First-principles data

With r2SCAN, we obtain for amorphous InGaZnO4 containing an Cl_i defect (charge -1, as a chloride ion, with Cl bonded to In at 2.64 Å, Zn at 2.64 Å) (remark: a learned potential made the glass) a wavenumber of the highest harmonic normal mode of the defect in a frozen host of 206 cm⁻¹ and a net atomic charge of that Cl from Bader analysis of -0.68 e.

With r2SCAN, we obtain for F at an interstitial site in amorphous In-Ga oxide (In:Ga = 1:5 at. ratio) (q = -1, In–F–In bridging fluoride, bond lengths 2.15 and 2.30 Å) (remark: a learned potential made the glass) a wavenumber of the highest harmonic normal mode of the defect in a frozen host of 364 cm⁻¹ and a net atomic charge of that F from Bader analysis of -0.80 e.